DFT results

* CdZn2Sn (F-43m): MACE-MPA-0 (machine-learned potential) (remark: without LO-TO splitting) highest phonon wavenumber at q = 0 (without LO–TO splitting) 94 cm^-1